{"compound": "α-cristobalite SiO2(101) slab with single (Q3) silanols at a coverage of 4.9 nm⁻²", "system": "surface O atom (bonded to H and Si, and to Sr of the adsorbate; 0.1 Å above the adsorbate-free surface's top heavy atom) beside intact adsorbed Sr(C5Me5)2, adsorbed at an areal density of 0.61/nm²", "method": "HSE06 ΔSCF on r2SCAN+rVV10 geometries", "remark": "its lab check passed, but had no case like this; at best metastable, as a reacted form is lower", "binding energy E_b of the oxygen 1s level with respect to the vacuum level of the surface without adsorbates (calibrated to one measured line) [eV]": 538.57, "E_B(O 1s) − E_B(substrate O 1s) [eV]": 0.62}